{"formula": "LiAg", "case": "(110) film, about 11 Å thick, with Mn for the outermost Li", "xc": "GGA-PBEsol", "density of states within about 0.2 eV of the Fermi level [states/eV per atom]": 0.491, "spin polarisation near the Fermi level [%]": -39.58, "largest spin moment on one atom [μB]": 4.135}
{"formula": "TaNbN2", "sg": "Imm2, no. 44", "case": "(100) facet, 8.9 Å thick", "xc": "WC", "density of states within about 0.2 eV of the Fermi level [states/eV per atom]": 0.496}
{"formula": "MnCoSi", "sg": "Pnma", "case": "(100) surface, 5.6 Å film", "xc": "LDA", "density of states within about 0.2 eV of the Fermi level [states/eV per atom]": 0.831, "spin polarisation near the Fermi level [%]": -25.82, "largest spin moment on one atom [μB]": 3.184}
{"formula": "TiGeSb", "sg": "P4/nmm, no. 129", "case": "(100) facet, 9.2 Å thick", "xc": "GGA-PBEsol", "density of states within about 0.2 eV of the Fermi level [states/eV per atom]": 0.713}
{"formula": "Hf2RuNi", "sg": "Fm-3m", "case": "(110) surface, 9.1 Å film", "xc": "rVV10", "density of states within about 0.2 eV of the Fermi level [states/eV per atom]": 0.747}
{"formula": "In2GaN2As", "sg": "Imm2, no. 44", "case": "(010) facet, 3.7 Å thick", "xc": "GGA-PBEsol", "remark": "doubtful", "density of states within about 0.2 eV of the Fermi level [states/eV per atom]": 0.057}
{"formula": "PdAuSn8", "sg": "C222, no. 21", "case": "(010) facet, 11.7 Å thick", "xc": "GGA-PBE", "remark": "doubtful", "density of states within about 0.2 eV of the Fermi level [states/eV per atom]": 0.454}
{"formula": "PtZnGa8", "case": "(010) film, about 12 Å thick (on the ordered crystal's own axes), with Ge for the outermost Ga", "xc": "PW91", "density of states within about 0.2 eV of the Fermi level [states/eV per atom]": 0.433}